Calculated properties

PBE+D3 gives a (11-20)-oriented rhombohedral SnGe3 surface (R3m) (H-terminated 4.2 Å slab) a calculated energy gap of 1.70 eV. PET-MAD-S 1.6+D3(BJ) (machine-learned potential) gives rhombohedral CsRb3PbCl6 (R-3c) a second-order elastic constant C44 of 11.17 GPa, a maximum zone-centre phonon frequency ω_max of the modelled cell of 210.9 cm^-1, a mixing energy relative to Cs4PbCl6 and Rb4PbCl6 in the R-3c structure of 10.46 meV/atom, a νH of 0.298, an aggregate compressional wave velocity VP of 2.768 km s⁻¹ and a speed of sound (shear waves, polycrystal) of 1.485 km s⁻¹. Measurements on SiO2 (phase not stated) find a band gap of 9.0 eV (300 K). HSE06 predicts that α-cristobalite SiO2 (P43212) has a calculated energy gap of 7.42 eV. PBE+D3(BJ) predicts that a sheet of TiSnSSe3 (Pm) (3 layers) has a N(E) within ~0.2 eV of EF of 0.222 states/eV per atom. GGA-PBE gives the (11-20) surface of VTiCN (R3m) (4.4 Å film) a workfunction of 3.95 eV. GGA-PBE gives a (010)-oriented orthorhombic ScInN2 surface (Pmmn) (9.2 Å thin film) an IP of 4.15 eV. HSE06@PBE gives neutral interstitial As in cubic Al4As3P (P-43m) (64-atom supercell) a calculated energy of the lowest unoccupied state relative to the highest occupied state of 0.821 eV, a total magnetization of the cell of 1 μB and a highest spin moment of any atom of 0.224 μB. LDA predicts that a neutral Ti vacancy in TiZrN2 (P4/mmm) (32-atom cell, from the pure elements) (remark: doubtful: it includes the strain energy of another functional's geometry) has an energy of formation of 3.48 eV. GGA-PBEsol predicts that a film, in (001) orientation, of TiSi2 (t ≈ 11 Å, outermost Ti atoms replaced with Ni) has an average distance from each atom to its closest neighbor of 2.406 angstrom, a vertical distance between the top and bottom atoms of 8.625 angstrom and a distance from a substituted site to the nearest host atom in the film of 2.253 angstrom. PET-OMat-S (machine-learned potential) gives a (100)-oriented tetragonal TlGaSeTe surface (P4/mbm) (12.7 Å thin film) a surface energy γ of 0.11 J/m2. TPSS gives Al at the Mg position in B4 MgO (substituted fraction x = 1/18) (remark: doubtful: it includes the strain energy of another functional's geometry) a substitution energy of 0.62 eV. r2SCAN+D3(BJ)-ATM predicts that hexagonal GaI3O9 (P6_3) has an electron band mass of 0.80 m0.